First-principles data

[transition-state theory on r2SCAN+rVV10] H-terminated Si0.5Ge0.5(100)-(2×1) surface with one H per dimer atom, etch step (*Ge)2Ge(OH)2 + H2O(g) → (*Ge)Ge(OH)3 + *GeH (H2O breaking the Ge-Ge back bond; once the site has reacted with 1 H2O), 1.22 nm² cell (remark: this method missed its lab check on barriers; one random arrangement of the alloy): log10(rate/s⁻¹) per free site, from the gas at 1 Torr and 25 °C = -13.9, log10(rate/s⁻¹) per free site, from the gas at 1 Torr and 250 °C = -6.9, log10(rate/s⁻¹) per free site, from the gas at 1 Torr and 600 °C = -3.0, log10 of the rate constant (s⁻¹) from the adsorbed state at 25 °C = -10.6, log10 of the rate constant (s⁻¹) from the adsorbed state at 250 °C = -0.5, log10 of the rate constant (s⁻¹) from the adsorbed state at 600 °C = 4.9
[transition-state theory on rev-vdW-DF2//r2SCAN+rVV10] Si(111) with every top Si atom bearing a single H, etch step H2O2(g) → H2O (near the surface, with no covalent bond to it) + O (on its neighbour Si and the site's own Si), with the surface's Si-Si (the named bond) parted (the first reaction of H2O2 near the Si-Si back bond of (*Si)2Si(OH)2; once the site has reacted with 1 H2O), 1.15 nm² cell (remark: r2SCAN+rVV10 missed its lab check on barriers; another bond may react more easily): log10(rate/s⁻¹) per free site, from the gas at 1 Torr and 25 °C = -0.9, log10(rate/s⁻¹) per free site, from the gas at 1 Torr and 250 °C = -0.1, log10(rate/s⁻¹) per free site, from the gas at 1 Torr and 600 °C = 0.5, log10 of the rate constant (s⁻¹) from the adsorbed state at 25 °C = 2.4, log10 of the rate constant (s⁻¹) from the adsorbed state at 250 °C = 6.4, log10 of the rate constant (s⁻¹) from the adsorbed state at 600 °C = 8.5
[transition-state theory on r2SCAN+rVV10] OH-covered SiO2 (101) surface (α-cristobalite model) with 4.9 (Si-O)3Si-OH groups per nm², etch step (*NH)3SiF + HF(g) → (*NH)2SiF2 + *NH2 (HF breaking the Si-N back bond; NH in place of three of the site's O neighbours), 1.63 nm² cell (remark: this method missed its lab check on barriers): log10(rate/s⁻¹) per free site, from the gas at 1 Torr and 250 °C = -1.7, log10(rate/s⁻¹) per free site, from the gas at 1 Torr and 600 °C = -0.1, log10 of the rate constant (s⁻¹) from the adsorbed state at 25 °C = -5.4, log10 of the rate constant (s⁻¹) from the adsorbed state at 250 °C = 2.0, log10 of the rate constant (s⁻¹) from the adsorbed state at 600 °C = 5.9
[transition-state theory on HSE06-D3(BJ)//r2SCAN+rVV10 with a ωB97M-V cluster correction] β-Si3N4(0001) with NH2 and NH coverages of 6.0 and 6.0 nm⁻², etch step (*N)2(*NH)Si(CH3) + H2O(g) → (*N)2Si(CH3)(OH)···*NH2 (H2O adding across the Si-N back bond (to *NH)), 1.50 nm² cell (remark: r2SCAN+rVV10 missed its lab check on barriers): log10(r/s⁻¹) for barrier crossing per vacant site from the gas at 1 Torr and 25 °C = -28.0, log10(r/s⁻¹) for barrier crossing per vacant site from the gas at 1 Torr and 250 °C = -15.3, log10(r/s⁻¹) for barrier crossing per vacant site from the gas at 1 Torr and 600 °C = -8.5, log10 of the rate constant in s⁻¹ for reaction from the adsorbed state at 25 °C = -24.4, log10 of the rate constant in s⁻¹ for reaction from the adsorbed state at 250 °C = -8.8, log10 of the rate constant in s⁻¹ for reaction from the adsorbed state at 600 °C = -0.4
[transition-state theory on rev-vdW-DF2//r2SCAN+rVV10] clean Ge(001)-2×1, strained by −1.5% in its plane, reaction SiHCl3(g) → SiHCl2* + Cl* (dissociative adsorption; the two halves go to the two atoms of one dimer) at whichever two nearby dimer atoms give the lowest path (bare Ge and bare Ge), 2.48 nm² cell (remark: r2SCAN+rVV10 missed its lab check on barriers): log10(rate/s⁻¹) per free site from the gas at 1 Torr, 300 °C = -0.3, log10(rate/s⁻¹) per free site from the gas at 1 Torr, 400 °C = -0.1, log10(rate/s⁻¹) per free site from the gas at 1 Torr, 500 °C = 0.0, log10 of the rate constant in s⁻¹ from the adsorbed state at 300 °C = 8.2, log10 of the rate constant in s⁻¹ from the adsorbed state at 400 °C = 8.7, log10 of the rate constant in s⁻¹ from the adsorbed state at 500 °C = 9.1
[transition-state theory on RPBE//r2SCAN+rVV10] hydroxylated monoclinic HfO2(-111) surface with terminal and bridging OH densities of 2.3 and 2.3 nm⁻², respectively, reaction O-SiMe2(NMe2)* + H2O → O-SiMe2(OH)* + HNMe2 (co-reactant's ligand exchange; following O-H* + SiMe2(NMe2)2 → O-SiMe2(NMe2)* + HNMe2; the grafted Si is bonded to one O of the surface), 1.31 nm² cell (remark: r2SCAN+rVV10 missed its lab check on barriers; a higher saddle may lie on the way; the barrier may be largely the molecule's release from another site): log10(rate/s⁻¹) per free site from the gas at 1 Torr, 200 °C = -9.3, log10(rate/s⁻¹) per free site from the gas at 1 Torr, 300 °C = -7.5, log10(rate/s⁻¹) per free site from the gas at 1 Torr, 400 °C = -6.2, log10 of the rate constant in s⁻¹ from the adsorbed state at 100 °C = -8.1, log10 of the rate constant in s⁻¹ from the adsorbed state at 200 °C = -3.8, log10 of the rate constant in s⁻¹ from the adsorbed state at 300 °C = -1.0
[transition-state theory on ωB97M-V//r2SCAN+rVV10] GaN(000-1):H, reaction Al(CH3)3(g) + H* → Al(CH3)2* + CH4(g) (exchange with a surface group; the molecule's C atom bonds to the surface group's H atom, and the rest of the molecule stays on the surface) at a surface N atom, H on three top atoms in four, 1.05 nm² cell (remark: not checked against measurements): log10(rate/s⁻¹) per free site from the gas at 1 Torr, 700 °C = 3.3, log10(rate/s⁻¹) per free site from the gas at 1 Torr, 900 °C = 2.7, log10(rate/s⁻¹) per free site from the gas at 1 Torr, 1100 °C = 2.3, log10 of the rate constant in s⁻¹ from the adsorbed state at 700 °C = 5.6, log10 of the rate constant in s⁻¹ from the adsorbed state at 900 °C = 7.0, log10 of the rate constant in s⁻¹ from the adsorbed state at 1100 °C = 7.9
[transition-state theory on r2SCAN+rVV10] otherwise hydrogen-covered (000-1) face of 4H-SiC with bilayer steps, reaction SiH3CH3(g) → SiH2CH3* + H* (dissociative adsorption; SiH2CH3 goes to the C atom and H to the Si atom) at an atom of a step's edge and a top atom bonded to it (bare Si and bare C), 2.62 nm² cell (remark: this method missed its lab check on barriers): log10(rate/s⁻¹) per free site from the gas at 1 Torr, 1100 °C = 2.1, log10(rate/s⁻¹) per free site from the gas at 1 Torr, 1350 °C = 2.1, log10(rate/s⁻¹) per free site from the gas at 1 Torr, 1600 °C = 2.1, log10 of the rate constant in s⁻¹ from the adsorbed state at 1100 °C = 10.7, log10 of the rate constant in s⁻¹ from the adsorbed state at 1350 °C = 10.9
[transition-state theory on rev-vdW-DF2//r2SCAN+rVV10] (110) face of rutile TiO2 without adsorbates, ligand transfer O* + SOCl2 → O-SOCl* + Cl*, which hands Cl to a top Ti atom (originally bonded to 5 O), 1.15 nm² cell (remark: not checked against measurements; sensitive to the slab's thickness): log10(rate/s⁻¹) per free site, from the gas at 1 Torr and 350 °C = 4.5, log10 of the rate constant (s⁻¹) from the adsorbed state at 150 °C = 9.9, log10 of the rate constant (s⁻¹) from the adsorbed state at 250 °C = 10.4, log10 of the rate constant (s⁻¹) from the adsorbed state at 350 °C = 10.6
[transition-state theory on RPBE//r2SCAN+rVV10] pristine (0001) facet of α-Al2O3, etch step *Al + *OH + HBr(g) → *Al-Br + H2O(g) (HBr turning OH into H2O; once the site has reacted with 1 HBr), 1.37 nm² cell (remark: not checked against measurements; the barrier may be largely the molecule's release from another site; the products lie above the transition state): log10(r/s⁻¹) for barrier crossing per vacant site from the gas at 1 Torr and 600 °C = 1.6, log10 of the rate constant in s⁻¹ for reaction from the adsorbed state at 25 °C = 3.3, log10 of the rate constant in s⁻¹ for reaction from the adsorbed state at 250 °C = 7.3, log10 of the rate constant in s⁻¹ for reaction from the adsorbed state at 600 °C = 9.4
[transition-state theory on HSE06-D3(BJ)//r2SCAN+rVV10] bare amorphous InGaZnO4, etch step *In + *OH + HCl(g) → *In-Cl + H2O(g) (HCl turning OH into H2O, with its Cl going to In; once the site has reacted with 1 HCl), 1.16 nm² cell (remark: not checked against measurements; one patch of a glass that a learned potential made; the products lie above the transition state; the reference surface relaxed to a lower form): log10(rate/s⁻¹) per free site, from the gas at 1 Torr and 250 °C = 4.7, log10(rate/s⁻¹) per free site, from the gas at 1 Torr and 600 °C = 3.8, log10 of the rate constant (s⁻¹) from the adsorbed state at 25 °C = 6.2, log10 of the rate constant (s⁻¹) from the adsorbed state at 250 °C = 8.8, log10 of the rate constant (s⁻¹) from the adsorbed state at 600 °C = 10.2
[transition-state theory on rev-vdW-DF2//r2SCAN+rVV10] β-ZrF4(-111), ligand transfer F* + BCl3 → Cl* + BFCl2, which hands Cl to a top Zr atom (originally bonded to 6 F), 1.80 nm² cell (remark: r2SCAN+rVV10 missed its lab check on barriers): log10(rate/s⁻¹) per free site, from the gas at 1 Torr and 150 °C = -0.6, log10(rate/s⁻¹) per free site, from the gas at 1 Torr and 250 °C = -0.2, log10(rate/s⁻¹) per free site, from the gas at 1 Torr and 350 °C = 0.0, log10 of the rate constant (s⁻¹) from the adsorbed state at 150 °C = 6.3, log10 of the rate constant (s⁻¹) from the adsorbed state at 250 °C = 7.3, log10 of the rate constant (s⁻¹) from the adsorbed state at 350 °C = 8.0